DFT results

Crystal, System, Functional, Remark, Mean bond distance of the stretching bonds [angstrom]
α-cristobalite SiO2(101) with a single-silanol density of 4.9 nm⁻², "band of the O-H stretch of hydrogen-bonded OH bonded to In and Si (one mode per cell) at the reacting site after the step O-H* + InMe3 → O-InMe2* + CH4, A_cell = 1.6 nm²", rev-vdW-DF2, the product may have lower forms, 0.987
otherwise H-terminated Si(001)-2×1, "band of the Ge-Cl stretch of Cl bonded to Ge (one mode per cell) at the reacting site after the step SiH3Cl(g) → SiH3* + Cl* (at neighbouring atoms of two dimers in one row (bare Ge and bare Ge)), A_cell = 2.4 nm²", rev-vdW-DF2, the product may have lower forms, 2.220